hexagonal InGaO<sub>3</sub> [P6<sub>3</sub>/mmc]
functional: PET-OMat-S (machine-learned potential)
remark: without LO-TO splitting
top optical phonon: 626 cm⁻¹

Mn<sub>2</sub>SeTe [P3m1]
functional: MACE-MPA-0 (machine-learned potential)
remark: not the ground state; without LO-TO splitting
top optical phonon: 199 cm⁻¹